crystal; space group; theory; result
Rb2ZrTe3; Cmcm, orthorhombic; PBE; "theoretical density 4.10 g cm⁻³; signed distance to the hull of all other phases (positive above) 9 meV atom⁻¹; cohesive energy (E_coh) 3.52 eV per atom"
LaBS3; Pna2_1, orthorhombic; r2SCAN; volume per atom 21 Å^3/atom